{"formula": "a single H adatom on Cu(100)", "xc": "r2SCAN+rVV10", "closest Cu separation at the energetically most favourable adsorption site [Å]": 1.86, "height above the topmost atom of the clean surface at the most stable adsorption site [Å]": 0.62, "Bader charge at the preferred adsorption site [e]": -0.30, "abs(μ_spin) on the adatom (Hirshfeld, lowest site) [Bohr magnetons]": 0.00}